Computed values

| crystal | symmetry | case | functional | remark | result |
|---|---|---|---|---|---|
| low-density a-InGaZnO4 model with ρ = 5.53 g·cm⁻³ | - | Ga atom (bonded to 5 O at 1.86 to 2.29 Å), defect-free quenched configuration #3 | LAK on r2SCAN geometries | such values missed their lab check; a learned potential made the glass | ⁷¹Ga QCC (C_Q) -24.9 MHz |
| diamond cubic Si | Fd-3m | Tl on Si's site, charge 0, spin 1/2, about C3v symmetry, nucleus: Si with 4 Si at 2.35 to 2.36 Å, 5.82 Å from the atom with the most spin, mean of 3 alike | PBEsol on HSE06 geometries | probably depends on the cell's size | N↑ − N↓ in the atom's Voronoi cell 0.010 electrons |
| the aqueous cleavage of the Ga-O bond of Ga(OH)2(H2O)-OSn(OH)3 (a cluster model of an oxide of In, Ga, Zn or Sn, such as IGZO or ITO) by HCl | - | 3 further explicit waters, etchant at 1 mol/L, its parts already together, a path on which the metal first binds the new group | ωB97M-V/C-PCM//B3LYP-D4 | this method missed its lab check; includes the metal's uptake of water; the metal may hold too few waters; forms with a further bridge, which can be much lower, were left out | free energy of the pre-reaction complex with respect to the isolated reactants at 25 °C -108.3 kJ/mol; first transition-state free energy with respect to infinitely separated reactants (gallium–chlorine bond formation and hydrogen transfer, 25 °C) -92.8 kJ/mol; ΔG(separated reactants → intermediate) at 25 °C, with the bond still intact and a new ligand other than water on the metal -117.8 kJ/mol; ΔG(separated reactants → product complex) at 25 °C -104.7 kJ/mol |
| α-cristobalite SiO2(101) with 4.9 single silanols per nm² | - | reaction O-WF5* + H2O2 → O-WF4(OOH)* + HF (co-reactant's ligand exchange; following O-H* + WF6 → O-WF5* + HF; the grafted W is bonded to one O of the surface), 1.63 nm² cell | transition-state theory on RPBE//r2SCAN+rVV10 | r2SCAN+rVV10 missed its lab check on barriers; a lower path may exist; the products lie above the transition state | log10 of the reaction rate per free site in s⁻¹ from the gas at 1 Torr and 100 °C -13.9; log10 of the reaction rate per free site in s⁻¹ from the gas at 1 Torr and 200 °C -11.2; log10 of the reaction rate per free site in s⁻¹ from the gas at 1 Torr and 300 °C -9.3; log10 of the reaction rate per free site in s⁻¹ from the gas at 1 Torr and 400 °C -8.1; log10 of the surface reaction rate constant in s⁻¹, starting from the adsorbed state, at 100 °C -6.0; log10 of the surface reaction rate constant in s⁻¹, starting from the adsorbed state, at 200 °C -2.5 |
| isolated Sb adatom on Ru(0001) | - | - | r2SCAN+rVV10 | this method missed its lab check on barriers | Ed (hopping, easiest direction) 0.177 eV |
| reaction 2 Al(CH3)3(g) + 5 MoO2Br2(g) → Mo(s) + 4 MoOBr2(g) + 2 AlBr(g) + 6 CO(g) + 9 H2(g) | - | - | ωB97M-V with measured sublimation enthalpies | this method missed its lab check | reaction enthalpy at 298 K 12.26 eV |
| isolated system of one neutral magnesium atom and one neutral lutetium atom | - | collision: head-on, energy: CM frame, electronic state: lowest found | scalar-relativistic LDA | not checked against measurements | distance of closest approach at 1000 eV 0.532 Å; distance of closest approach at 3000 eV 0.3673 Å |
| amorphous Si3N4, surface groups: 4.3 NH2/nm² + 4.3 NH/nm² | - | reaction [C2H3O2]* + WCl5 → Cl* + [C2H3O2]WCl4 at a full inhibitor layer of acetic acid (bound by AcOH + NH2* → C2H3O2* + NH3; 4.3 per nm²), in-plane cell area 1.16 nm² | r2SCAN+rVV10 | one patch of a glass that a learned potential made; the slab has a lower form | qB(reacting Si, TS) from Bader charge analysis 3.21 e; qB(reacting O, TS) from Bader charge analysis -1.29 e; qB(reacting W, TS) from Bader charge analysis 2.23 e; qB(reacting Cl, TS) from Bader charge analysis -0.42 e |
| amorphous indium gallium oxide with an atomic In:Ga ratio of 2:1 | - | Ga atom (bonded to 4 O; 4.00 Å from the defect) at an O vacancy holding two H (charge +2; as one H on metal and a hydroxyl; the missing O was bonded to 3 In and 1 Ga; nearest metals In at 2.1 Å, Ga at 2.1 Å, In at 2.4 Å, In at 2.6 Å and In at 3.3 Å) | DFT-r2SCAN | such values missed their lab check; a learned potential made the glass | ⁷¹Ga QCC (C_Q) 8.8 MHz; asymmetry parameter of the nuclear quadrupole interaction 0.86 |
| N2H4 on Cu(111) | - | - | optB88-vdW//rev-vdW-DF2 | the same calculation in rev-vdW-DF2 missed its lab check | adsorption energy E_ads (negative = bound) -0.83 eV; formation energy w.r.t. NH3(g) + H2(g) 1.05 eV |
| gaseous ZnMeEt | - | name: ethyl(methyl)zinc | binary-encounter-Bethe (BEB) theory on Hartree-Fock orbitals with an ωB97M-V threshold | not checked against measurements | electron-impact TICS at 10 eV 0.166 Å²; electron-impact TICS at 12 eV 0.573 Å²; electron-impact TICS at 15 eV 1.68 Å²; electron-impact TICS at 20 eV 4.27 Å²; electron-impact TICS at 30 eV 7.94 Å²; electron-impact TICS at 50 eV 11.0 Å² |
| Al_Mo defect at a depth of 0.1 Å in Mo/Si-terminated tetragonal MoSi2(110) | - | - | BEEF-vdW on rescaled rev-vdW-DF2 geometries | the same calculation in rev-vdW-DF2 missed its lab check on pure metals | substitution energy of Al for Mo relative to bulk Al and bulk Mo 0.82 eV; energy change on moving the impurity to this site from an equivalent site 4.6 Å below the surface -2.44 eV |